r²SCAN run on larnite (Ca₂SiO₄) finished: ε_inf = 3.10, minimum optical vibrational frequency = 101 cm-1, maximum phonon frequency ω_max at Γ (with NAC) = 1059 cm-1, dielectric factor 1/ε∞ − 1/ε0 in the Fröhlich coupling = 0.240